## Be2CaN2(100) surface (I4/mcm), 5.5 Å film
DFT (PBEsol) results
valence band maximum below the vacuum level: 4.80 eV

## CuN3C3H4Cl (P-1), neutral C self-interstitial (C_i), 24-atom cell
rVV10 results
max. displacement of host atoms: 1.392 Å

## CoLaO6Po(11-20) surface (P312), 10.4 Å film
vdW-DF2 results
valence band maximum below the vacuum level: 5.91 eV

## K2Ti2O5 (C2/m), (010) surface, 7.5 Å film
r²SCAN+D3(BJ)-ATM results
electron affinity: 1.57 eV

## La3O6Zn (Cmc21), neutral vacancy on the La sublattice (V_La) (site 1 of 2), 40-atom cell, from the pure elements
BEEF-vdW results
remark: doubtful: it includes the strain energy of another functional's geometry
formation enthalpy: 12.90 eV

## Co6Fe2Pt (C2/m)
PBEsol+DMFT results
calculated band gap: 0.00 eV

## Ag4Cu5(001) surface (P-1), 17.5 Å film
DFT (PBEsol) results
density of electronic states g(E) within roughly 0.2 eV on either side of the Fermi level: 0.300 states/eV per atom

## Pt9Zn2Sn (P4/mmm), Au substituting for Pt (site 1 of 4), 1 in 18
HSE06 hybrid DFT results
remark: doubtful: it includes the strain energy of another functional's geometry
substitution energy E_sub: 0.62 eV

## C4MoTi2Zr (R3m), Lu-for-Zr substitution (Lu_Zr), 1 in 4
r2SCAN meta-GGA results
a: 3.130 Å
unit-cell edge length c: 30.83 Å
mean distance between the dopant and its 6 nearest neighbours: 2.322 Å
atomic volume change ΔΩ/Ω_0: 0.340 %

## CeClTe, thin (001)-oriented layer, about 8 Å thick, with S for the outermost Te
PBEsol+SOC results
net magnetic moment μ: 0.31 μB/atom

## Ru3Ta (P63/mmc)
r2SCAN meta-GGA results
atomic volume: 14.5 Å³ per atom

## Rh2NiAl3 (P4/mmm), neutral Ni vacancy, 24-atom cell, from the pure elements
HSE06 hybrid DFT results
remark: doubtful: it includes the strain energy of another functional's geometry
formation enthalpy: 1.21 eV

## CsCuS4 (P212121), Sb-for-S substitution (Sb_S) (next to 1 Cu and 1 S), 1 in 32
SOGGA results
net μ_spin per cell: 1.001 μ_B
largest local spin magnetic moment μ_spin: 0.230 μ_B

## TiAl2 (Cmmm), Mn substituting for Ti, 1 in 12
DFT (PBEsol) results
substitution energy E_sub: 1.19 eV

## GePt4Si3Ti4 (I-42m), neutral Ti antisite on the Pt site (Ti_Pt), 24-atom cell, from the pure elements
optB86b-vdW results
remark: doubtful: it includes the strain energy of another functional's geometry
formation enthalpy: 4.66 eV

## Cl6MnRh (C2)
r²SCAN+rVV10 results
remark: doubtful: the gap is so narrow that the bands may be inverted
hole eff. mass (directional harmonic avg.): 2.716 m_0

## Se6SnTaTi (P3m1), In-for-Sn substitution (In_Sn), 1 in 4
r²SCAN+D3(BJ) results
a: 3.617 Å
unit-cell edge length c: 18.52 Å
mean distance between the dopant and its 6 nearest neighbours: 2.680 Å
atomic volume change ΔΩ/Ω_0: -0.340 %

## In2N6Sc3Y (P3m1), neutral interstitial F (F_i), 48-atom cell, from the pure elements
mBEEF results
remark: doubtful: it includes the strain energy of another functional's geometry
formation enthalpy: 0.55 eV

## InO6SbSr2 (P21/c), neutral vacancy on the In sublattice (V_In), 40-atom cell
r2SCAN meta-GGA results
net μ_spin per cell: 3 μ_B
largest local spin magnetic moment μ_spin: 0.491 μ_B

## Pd14TiZr (P4/mmm), neutral vacancy on the Pd sublattice (V_Pd) (site 2 of 5), 32-atom cell
HSEsol results
density of electronic states g(E) within roughly 0.4 eV on either side of the Fermi level: 0.639 states/eV per atom

## BiInPt5 (P4/mmm), neutral vacancy on the Pt sublattice (V_Pt) (10-fold site), 28-atom cell, from the pure elements
r2SCAN meta-GGA results
formation enthalpy: 0.65 eV

## PtAgCu5Al (R3m), (11-20) surface, 4.2 Å film
vdW-DF-C09 results
remark: doubtful
density of electronic states g(E) within roughly 0.2 eV on either side of the Fermi level: 0.383 states/eV per atom

## AgCu2Mg3 (P4/mmm)
r2SCAN meta-GGA results
density of electronic states g(E) within roughly 0.4 eV on either side of the Fermi level: 0.288 states/eV per atom

## HfTe4Ti (P2/m)
rVV10 results
formation energy per atom: -0.69 eV atom⁻¹